{"formula": "vacant O site with 2 N occupying 2 adjacent O sites, near the amorphous Al2O3/amorphous InGa3Zn2O8 interface", "case": "0.7 Å into the amorphous Al2O3 from interface 1", "xc": "HISS", "remark": "one site in one model; a metastable level in HSE06; the defect moves or rebonds away from this site; an unsure charge correction; a broken-symmetry spin state; the same calculation in HSE06 missed its lab check", "transition level above valence band of amorphous InGa3Zn2O8 (+6/+5) [eV]": 1.00}
{"formula": "Hf-site Ga near the a-HfO2/a-InGa3Zn2O8 interface", "case": "1.9 Å into the amorphous HfO2 from interface 1, at a site bonded to 6 O", "xc": "HSE06 hybrid DFT", "remark": "one site in one model; involves a charge at which the stack's own anions bond to each other; not converged with the cell's size; this method missed its lab check", "transition level above valence band of amorphous InGa3Zn2O8 (+1/-1) [eV]": 1.86, "transition level below conduction band of amorphous InGa3Zn2O8 (+1/-1) [eV]": 1.00, "transition level above valence band of amorphous HfO2 (+1/-1) [eV]": 1.31, "transition level below conduction band of amorphous HfO2 (+1/-1) [eV]": 4.24}